At the rev-vdW-DF2 level, a freestanding sheet of SbGaSe2Te (Cm) (2-layer stack) shows an electronic DOS in a window of about ±0.2 eV centered on the Fermi energy of 0.165 states/eV per atom. According to DFT-PBEsol, a (110)-oriented CuMnAl2 surface (P4/mmm) (5.9 Å slab) has an electronic DOS in a window of about ±0.2 eV centered on the Fermi energy of 0.570 states/eV per atom, a spin polarisation in the vicinity of the Fermi level of -35.76 % and a maximum site-projected spin moment of 2.895 μB. According to DFT-PBE, a (010)-oriented NiCoGeSi surface (Pmn21) (5.3 Å slab) has an electronic DOS in a window of about ±0.2 eV centered on the Fermi energy of 1.031 states/eV per atom. According to rev-vdW-DF2, a freestanding sheet of B2CTe (R3m) (2-layer stack) has an electronic DOS in a window of about ±0.2 eV centered on the Fermi energy of 0.225 states/eV per atom.